DFT results

amorphous InGaZnO$_4$, O atom (bonded to 3 Ga; 2.53 Å from the defect) at interstitial H (charge +1; as a hydroxyl; nearest metals Ga at 2.6 Å, In at 2.6 Å, Zn at 2.6 Å, Zn at 2.9 Å and Ga at 3.2 Å) by HSE06 on r2SCAN geometries (remark: such values missed their lab check; a learned potential made the glass; includes a lasting rearrangement of the glass) -> oxygen-17 quadrupolar coupling C_Q 6.34 MHz